## TiIrP (P2₁/m, #11)
r2SCAN meta-GGA results
R(450 nm): 50 %
R(550 nm): 53 %
R(633 nm): 54 %
R(650 nm): 54 %

## Hf₆RuSi₂ (P6̄2m, #189)
r2SCAN meta-GGA results
R(450 nm): 51 %
R(550 nm): 50 %
R(633 nm): 54 %
R(650 nm): 55 %

## ordered MgIn₀.₅Ga₄.₅ (P4/mmm, #123)
r2SCAN meta-GGA results
R(450 nm): 90 %
R(550 nm): 90 %
R(633 nm): 90 %
R(650 nm): 90 %

## NdCoSi₂ (Cmcm, #63)
r2SCAN meta-GGA results
R(450 nm): 39 %
R(550 nm): 40 %
R(633 nm): 40 %
R(650 nm): 41 %

## BaPdAg₂Ga₄ (R3̄m, #166)
r2SCAN meta-GGA results
R(450 nm): 54 %
R(550 nm): 57 %
R(633 nm): 61 %
R(650 nm): 60 %

## SrMnAsO6 (P312)
r²SCAN+U results
R(450 nm): 13 %
R(550 nm): 11 %
R(633 nm): 7 %
R(650 nm): 7 %

## CuNiTe (F4̄3m, #216)
r2SCAN meta-GGA results
R(450 nm): 50 %
R(550 nm): 35 %
R(633 nm): 32 %
R(650 nm): 31 %

## Y₂Cu₂Sb (P4/mbm, #127)
r2SCAN meta-GGA results
R(450 nm): 48 %
R(550 nm): 53 %
R(633 nm): 51 %
R(650 nm): 50 %

## NiCu5Zn2 (P4/mmm)
r2SCAN meta-GGA results
R(450 nm): 60 %
R(550 nm): 69 %
R(633 nm): 75 %
R(650 nm): 76 %

## BaPdIn₂Sn (I4mm, #107)
r2SCAN meta-GGA results
R(450 nm): 53 %
R(550 nm): 58 %
R(633 nm): 57 %
R(650 nm): 56 %

## YbNi₂H₆ (P6/mmm, #191)
r2SCAN meta-GGA results
R(450 nm): 27 %
R(550 nm): 19 %
R(633 nm): 20 %
R(650 nm): 21 %

## Ta₂FeCoRh₂Zn₂ (P4̄m2, #115)
r2SCAN meta-GGA results
R(450 nm): 50 %
R(550 nm): 51 %
R(633 nm): 51 %
R(650 nm): 50 %